Simulation summary

Calculations on TaAgPtZn (I-4m2) (on the lattice of TaRhPtZn) with DFT-r2SCAN yield a mean NN distance of 2.732 Å and an avg. NN distance at the Ag site (12 neighbors) of 2.760 Å.